crystal; symmetry; case; functional; remark; result
tetragonal Ni3Mg; P-4m2; Pd_Ni (12-fold site), dopant: Pd, 11.1%; HSE06; -; density of electronic states g(E) within roughly 0.4 eV on either side of the Fermi level 0.571 states/eV per atom
Ta4CoIr5Al6; I-42m; -; SOGGA; -; "density of electronic states g(E) within roughly 0.4 eV on either side of the Fermi level 0.694 states/eV per atom; spin polarisation in the vicinity of the Fermi level -4.33 %; largest single-site spin moment (m_max) 0.865 Bohr magnetons"
hexagonal GaZr4N2S; P-6m2; -; HSEsol; -; density of electronic states g(E) within roughly 0.4 eV on either side of the Fermi level 0.329 states/eV per atom
monoclinic PtHfSe3Te; C2/m; -; MS-B86bl; -; density of electronic states g(E) within roughly 0.4 eV on either side of the Fermi level 0.216 states/eV per atom
Ta4Ru; C2/m; -; HISS; -; density of electronic states g(E) within roughly 0.4 eV on either side of the Fermi level 0.521 states/eV per atom
rhombohedral Y8CSe3S4; R-3m; neutral V_Y (next to 3 S and 3 Se), calculated in a cell of 32 atoms; r2SCAN+SOC; -; density of electronic states g(E) within roughly 0.4 eV on either side of the Fermi level 0.332 states/eV per atom
hexagonal GaZnTi; P-6m2; neutral Ga_Ti, calculated in a cell of 36 atoms; PBEsol; -; density of electronic states g(E) within roughly 0.4 eV on either side of the Fermi level 0.480 states/eV per atom
delta-Ni2Al3; -; Pt_Ni, substitution level 1/12; HSE06; -; density of electronic states g(E) within roughly 0.4 eV on either side of the Fermi level 0.196 states/eV per atom
Hf2Se3Te; P3m1; -; HSE06+D3(BJ); -; density of electronic states g(E) within roughly 0.4 eV on either side of the Fermi level 0.122 states/eV per atom
mitrofanovite Pt3Te4; -; Au_Pt (next to 6 Te), substitution level 1/12; r2SCAN; -; density of electronic states g(E) within roughly 0.4 eV on either side of the Fermi level 0.357 states/eV per atom
trigonal Al3CuAuNiZr3; P3; neutral B_i, calculated in a cell of 27 atoms; HSE06; -; density of electronic states g(E) within roughly 0.4 eV on either side of the Fermi level 0.364 states/eV per atom
orthorhombic Al4Mo11Nb; Amm2; -; HSE06; -; density of electronic states g(E) within roughly 0.4 eV on either side of the Fermi level 0.317 states/eV per atom
monoclinic AlGa2N2As; Pm; neutral As_i, calculated in a cell of 24 atoms; r2SCAN+D4; -; density of electronic states g(E) within roughly 0.4 eV on either side of the Fermi level 0.112 states/eV per atom
monoclinic InAu3Ag; C2/c; -; PBEsol; -; density of electronic states g(E) within roughly 0.4 eV on either side of the Fermi level 0.293 states/eV per atom
tetragonal In4AuAg; I422; -; LDA; doubtful; density of electronic states g(E) within roughly 0.4 eV on either side of the Fermi level 0.329 states/eV per atom
triclinic Mo2Hf2C3; P-1; neutral V_C (next to 3 Hf and 3 Mo), calculated in a cell of 35 atoms; HSEsol; -; density of electronic states g(E) within roughly 0.4 eV on either side of the Fermi level 0.337 states/eV per atom